Calculated properties

| Formula | Space group | Case | Functional | Surface energy γ [J/m^2] |
|---|---|---|---|---|
| tetragonal ordered TlSn₀.₅Ge₀.₅Te₂ (310) | I4̄2m, tetragonal | - | r2SCAN | 0.2 |
| rhombohedral Sc₄As₃ (101̄7) | R3̄m, rhombohedral | - | r2SCAN+rVV10 | 0.9 |
| Mn2B5 | P63/mmc | (10-10) surface, no spin | r2SCAN | 3.1 |
| cubic Pd₂HgPb (331) | Fm3̄m, cubic | - | r2SCAN+rVV10 | 1.0 |
| rhombohedral lead nickelate (011̄5) | R3c, rhombohedral | - | r2SCAN | 1.2 |
| BeAl2O4 | Pnma | (201) surface | r2SCAN | 2.0 |